orthorhombic FeMnPdPt [Cmmm, #65], biaxial ε∥ = +2%, (001) plane; SevenNet-0 (machine-learned potential) (remark: doubtful: it relaxed to a cell whose proportions differ from the given one's by over 8%); E_strained − E_unstrained 13.57 meV per atom; mean biaxial stress (tension positive) 7.464 GPa
HfS2, sheet; HSE06@PBE; theoretical band-gap energy 2.3 eV
tetragonal Cs2GeI6Sn [P4/m, #83]; SevenNet-l3i5 (machine-learned potential); B0 13 GPa
cubic HfO4Si [F-43m, #216], biaxial ε∥ = -2.4%, (001) plane; r2SCAN; theoretical band-gap energy 5.3 eV [experiment: unstrained HfO4Si (amorphous): band gap 6.0 eV]